Within ωB97M-V//r2SCAN+rVV10, the reaction O-H* + Ru(PhEt)(Et-chd) → O-Ru(PhEt)(Et-chd·H)* (Ru(PhEt)(Et-chd) = (1-ethyl-1,4-cyclohexadiene)(ethylbenzene)ruthenium) on amorphous Ta2O5 with 4.7 OH per nm² (1.27 nm² cell) (remark: not checked against measurements; a structure isn't fully relaxed; one patch of a glass that a learned potential made; the path runs on past a lower product; the slab has a lower form) is found to have a reaction energy from the separated reactants to the adsorbed products of -1.18 eV.

Within PBE0-D3(BJ)//ωB97X-D3(BJ), the gas-phase dissociative electron attachment e⁻ + MeN=CH2 → CH3NCH + H⁻ (parent molecule: N-methylmethanimine) (remark: not checked against measurements) is found to have a 0 K thermochemical limit for the reaction of 3.39 eV.

Within r2SCAN on HSE06 geometries, the Al-F pair (Al_Hf–F_i) in monoclinic hafnium oxide (charge -1, spin 1/2, about C1 symmetry, nucleus: F with 3 Hf at 2.12 to 2.66 Å and 3 O at 2.36 to 2.42 Å, part of the defect, 2.36 Å from the atom with the most spin) (remark: this charge is never the stable one; in a test radical the isotropic part was over 25% off the all-electron value) is found to have an a_iso(¹⁹F) of -8.35 MHz and an anisotropic ¹⁹F hyperfine constant b (A∥ = a + 2b) of 3.75 MHz.

The reaction O-H* + HfCp(OMe)3 → O-Hf(C5H5)(OMe)2* + MeOH (HfCp(OMe)3 = (cyclopentadienyl)trimethoxohafnium) on amorphous MoO3 with 4.1 OH per nm² (a model of molybdenum's native oxide) (1.46 nm² cell, gas at 10 Pa) was studied in transition-state theory on optB88-vdW//r2SCAN+rVV10 (remark: r2SCAN+rVV10 missed its lab check on sticking probabilities; an upper limit; from a constrained structure, not a true saddle; one patch of a glass that a learned potential made; with estimated vibrations), where its log10 of the reactive sticking coefficient at 250 °C equals 0.0.

the reaction HCOOH* → COOH* + H* on Rh(111) precovered with 9.9 CO per nm² (1.01 nm² cell) was studied in r2SCAN+rVV10//rev-vdW-DF2 (remark: not checked against measurements; the slab's lower magnetic state isn't used), where its reaction energy with each species adsorbed separately equals 0.26 eV.

CF4 on unpassivated NiSi(010) in Pnma notation (short axis = b) (undissociated, 0.89 molecules/nm²) was studied in r2SCAN+rVV10 (remark: the thin slab distorts; the surface is metastable, as it has a lower form), where its E_def,surf equals 0.00 eV, its deformation energy of the adsorbate equals 0.00 eV, its interaction energy of the deformed adsorbate and surface equals -0.21 eV, its ΔE_c,nl on adsorption (nonlocal dispersion term) equals -0.16 eV, its zero-point energy change upon adsorption (ΔZPE) equals 0.01 eV and its ω_max of the adsorbate (harmonic) equals 1246 cm-1.

Within HSE06 on r2SCAN geometries, a Ga atom (bonded to 4 O at 1.79 to 1.87 Å) in Ga-Zn-O in the amorphous phase (Ga:Zn at. ratio 5:1) (quenched structure 2, no defects) (remark: such values missed their lab check; a learned potential made the glass) is found to have a ⁷¹Ga NMR quadrupolar coupling parameter C_Q of -18.9 MHz.

the elementary step CH3NCCH2* → CH3N* + CH2C* on Al3Sc(111) with mixed Al/Sc termination was studied in harmonic transition-state theory on optB88-vdW//rev-vdW-DF2 (remark: the same calculation in rev-vdW-DF2 missed its lab check on barriers), where its log₁₀ of the forward rate constant k_f (s⁻¹) at 200 °C equals 3.8, its log₁₀ of the forward rate constant k_f (s⁻¹) at 300 °C equals 5.5, its log₁₀ of the forward rate constant k_f (s⁻¹) at 400 °C equals 6.7, its log10 of the reverse rate constant in s⁻¹ at 300 °C, per site at unit coverages equals -0.9 and its log10 of the reactive sticking coefficient at 300 °C equals 0.0.

An O atom (of a hydroxyl; neighbours In at 2.21 Å (which has 6 O), In at 2.25 Å (5 O), In at 2.37 Å (6 O); H at 1.000 Å; 1.0 Å from the defect) at interstitial H (charge +1; as a hydroxyl; nearest metals Zn at 2.3 Å, In at 2.6 Å, In at 2.7 Å, In at 2.8 Å and In at 2.9 Å) in amorphous multicomponent oxide with In, Ga and Zn cations in a mole ratio of 5:1:3 (1 eV broadening applied, energy calibrant: measured ZnO peak) was studied in r2SCAN with half a core hole (remark: not checked against measurements; a learned potential made the glass), where its σ_peak (O K-edge absorption, 1st of 3 peaks) equals 0.76 Mb, its σ_peak (O K-edge, 2nd of 3 peaks) equals 0.67 Mb and its peak absorption cross section σ_peak at the oxygen K edge (3rd peak out of 3) equals 1.25 Mb.

Within PBE0-D3(BJ)//ωB97X-D3(BJ), the gas-phase dissociative electron attachment e⁻ + OMCTS → C8H23O4Si4⁻ (SMILES [CH2][Si]1(C)O[Si](C)(C)O[Si](C)(C)O[Si](C)(C)O1) + H (parent molecule: octamethylcyclotetrasiloxane) (remark: not checked against measurements) is found to have a 0 K thermochemical limit for the reaction of 2.93 eV.

gas-phase fragmentation of the SeOF4⁻ anion to SeOF3⁻ and atomic fluorine was studied in ωB97M-V//ωB97X-D3(BJ) (remark: not checked against measurements), where its E_diss at 0 K equals 1.67 eV.

Within DFT (r2SCAN), Hf substituting for Ga (Hf_Ga) in zinc-blende gallium arsenide (space group #216) is found to have a Q_Bader(Hf), q = +1 of 1.83 e and a Q_Bader(Hf), q = 0 of 1.65 e.

the reaction Si2H6* → 2 SiH3* on Si-terminated ZrSi2(021) (axes c < a < b) was studied in r2SCAN+rVV10//rev-vdW-DF2 (remark: the same calculation in rev-vdW-DF2 missed its lab check; DFT didn't follow the whole path), where its saddle-point energy with respect to the gaseous reactant equals -0.42 eV.

Within RPBE on r2SCAN geometries, one impact of a neutral 8 eV He atom on pristine W(100) (incident along the normal, on a line that passes 1.16 Å from W at the top and 1.63 Å from W at the top, slab at 0 K, at the moment of the greatest force on the projectile) (remark: not checked against measurements; one trajectory, not a mean) is found to have a relative potential energy (reference: substrate at rest, projectile far from the surface) of 7.34 eV.

(Ga, Sb) co-doped anatase TiO2 (4 Ga_Ti + 4 Sb_Ti in 8 f.u.) (lowest-energy arrangement identified, zero stress, space group P2/c) was studied in r2SCAN+rVV10 (remark: not checked against measurements), where its ⟨Ga–X⟩ bond length equals 1.973 Å, its effective coordination number of Ga equals 5.9, its ⟨Sb–X⟩ bond length equals 1.984 Å and its effective coordination number of Sb equals 6.

Within HSE06 ΔSCF on r2SCAN+rVV10 geometries, an O atom (bonded to Mo, and to Zr of the surface) of intact adsorbed MoO2Cl2 on clean monoclinic ZrO2(-111) slab (adsorbed at a surface density of 0.75 × 10¹⁴ per cm²) (remark: its lab check passed, but had no case like this; at best metastable, as a reacted form is lower) is found to have a BE(O 1s) relative to E_vac of the surface prior to adsorption (single-line experimental calibration) of 535.81 eV and a ΔE_B(O 1s) relative to the substrate line of 0.63 eV.

Within DFT (r2SCAN), vacancy-compensated Er-doped HfO2 (monoclinic, P21/c) with 6.25% Er on cation sites and 1.56% vacancies on O sites (epitaxial constraint: polar phase (001), biaxial strain 0%, orientation of lowest energy for this phase, 1 SQS, Hf30Er2O63) (remark: not checked against measurements) is found to have a shortest pseudocubic lattice parameter of 5.044 Å, an intermediate axis length of the pseudocubic unit cell of 5.260 Å and a longest pseudocubic lattice constant of 5.304 Å.

Within ωB97M-V//r2SCAN+rVV10, (benzene)(1,3-cyclohexadiene)ruthenium adsorbed on Si(100)-(2×1), with one H on each dimer atom (undissociated, 0.85 molecules/nm²) (remark: not checked against measurements) is found to have an adsorption energy, defined as E(adsorbate/surface) − E(surface) − E(free adsorbate) of -0.71 eV.

Within rev-vdW-DF2, the CH2C(C)NCHC adsorbate on Ni(111) is found to have a d_min(C–Ni), adsorbate C to surface Ni of 1.83 Å, a longest carbon-carbon bond length in the adsorbate of 1.47 Å, a r_max(C–H), adsorbate-internal bonds of 1.12 Å and a r_max(C–N), adsorbate-internal bonds of 1.38 Å.

Cl at the Σ7 (111) twist grain boundary in fcc Cu (segregant areal density 0.86 nm^-2) was studied in DFT (r2SCAN) (remark: this method missed its lab check), where its minimum segregation energy over all sites, relative to the most stable bulk Cu site (negative if bound) equals -0.61 eV.

Within r2SCAN on PBEsol geometries, Zr_Mo at a ⟨100⟩-type edge dislocation in molybdenum (Mo) (space group #229) (slip vector ⟨100⟩ on (011), line sense along ⟨011⟩, one defect per 8.9 Å of dislocation length) (remark: this method missed its lab check in other metals) is found to have a defect–dislocation interaction energy, with attraction counted as positive of 1.27 eV.

The (102) surface plane of platinum silicide (PtSi) (space group #62) (outer planes as cut: Pt/Pt/Si/Pt at depths of 0.0/0.6/1.2/1.3 Å, axes: 5.7 × 3.6 × 6.0 Å) was studied in rev-vdW-DF2 (remark: not checked against measurements), where its surface energy σ (at mid-range chemical potentials) equals 1.6 J/m2, its surface energy σ (Si-poor limit) equals 1.6 J/m2 and its surface energy σ (Si-rich limit) equals 1.7 J/m2.

Within LAK on r2SCAN geometries, an O atom (neighbours Ga at 1.83 Å (which has 5 O), Ga at 1.90 Å (5 O), In at 2.11 Å (4 O); 3.2 Å from the defect) at an O vacancy (charge +1; the missing O was bonded to 1 In and 3 Ga; nearest metals Ga at 2.1 Å, In at 2.1 Å, Ga at 2.2 Å, Ga at 2.4 Å and Ga at 3.2 Å) in In-Ga-O in the amorphous phase (In:Ga at. ratio 1:2) (remark: a learned potential made the glass; it may ionize in a larger cell; this form is never the stable one in HSE06) is found to have a N_s↑ − N_s↓ in the atom's PAW sphere of 0.009 electrons and a p-projected spin density integrated over the atomic PAW sphere of 0.061 electrons.

Within LAK on r2SCAN geometries, Si (Fd-3m) with As on 1.56% of the Si sites (7.7×10²⁰ cm⁻³) (periodic array of neutral dopants, at the undoped r2SCAN lattice, no spin-orbit coupling) (remark: not checked against measurements) is found to have a zone-folding-corrected Fermi velocity ratio v_F(doped)/v_F(undoped band) of 0.97, a Fermi-surface spectral weight of the unfolded band of 80 %, an As character of the band at the Fermi surface of 6.2 % and a wavefunction weight of the undoped band on the replaced atom at k_F of 1.6 %.

Within DFT (r2SCAN), one F atom captured by the Al monovacancy in Al1 Mo3 (space group #223) (fluorine with 5 Mo in its first coordination shell) is found to have a Bader charge on F of -0.78 e and a QTAIM atomic basin volume of F of 9.0 Å^3.

Zr substituting for Sc (Zr_Sc) in C-type scandium oxide (Wyckoff 8a site, 6-fold coordinated by O, mean neighbour distance 2.12 Å) was studied in DFT (r2SCAN) (remark: the spin is unsure), where its number of unpaired electrons per defect of charge +1 equals 0.0, its number of unpaired electrons per defect of charge 0 equals 1 and its number of unpaired electrons per defect of charge -1 equals 0.0.

Within PBEsol on HSE06 geometries, the Al-Cu pair (Al_Si–Cu_i) in alpha-quartz silica (space group #154) (q = -1, S = 1/2, approximately C2 symmetry) (remark: this charge is never the stable one) is found to have a total aluminum spin population of 0.00 electrons, a total copper spin population of 0.33 electrons, a total oxygen spin population of 0.47 electrons and a total silicon spin population of 0.20 electrons.

Within r2SCAN+rVV10, aluminum- and gallium-doped Pca2_1 Hf0.5Zr0.5O2 with the two dopants on 3.12% and 3.12% of the cation sites respectively and 1.56% of the O sites vacant for charge compensation (no applied stress, Hf15Zr15AlGaO63 quasirandom supercell (one configuration), homogeneous reversal via polar-spacer layer interchange) is found to have a V_TS per cation of 33.38 Å^3 and a computed energy band gap (at the transition state) of 4.1 eV.

Within r2SCAN-D4//ωB97X-D3(BJ), the reaction AlOI(g) + e⁻ → AlI(g) + O⁻(g) (remark: not checked against measurements) is found to have a 0 K thermochemical limit for the reaction of 3.17 eV.

lanthanum- and aluminum-doped Pca2_1 Hf0.5Zr0.5O2 with the two dopants on 6.25% and 6.25% of the cation sites respectively and 3.12% of the O sites vacant for charge compensation (fully relaxed, single Hf14Zr14La2Al2O62 SQS) was studied in DFT (r2SCAN) (remark: not checked against measurements; the polar phase is strongly distorted), where its average high-frequency dielectric constant ε_∞ equals 4.70.

Si–O bond cleavage in SiF3-OH by H2O in the aqueous phase (associative route in pure H₂O, 3 explicit waters in addition to the reactants) was studied in ωB97M-V/C-PCM//B3LYP-D4 (remark: this method missed its lab check; in ωB97M-V/SMD it lies below a neighboring minimum, so is no barrier from that side), where its G(TS2) − G(separated reactants) for H transfer at 25 °C equals 14.1 kJ/mol.

an isolated pair of neutral Ar and Nb atoms (lowest electronic state found, spin-unrestricted) was studied in scalar-relativistic r2SCAN, where its ⟨S**2⟩ at r = 0.25 Å equals 3.82, its ⟨S**2⟩ at r = 0.3 Å equals 3.76, its ⟨S**2⟩ at r = 0.35 Å equals 3.75, its ⟨S**2⟩ at r = 0.4 Å equals 0.78, its ⟨S**2⟩ at r = 0.45 Å equals 0.78 and its ⟨S**2⟩ at r = 0.5 Å equals 3.75.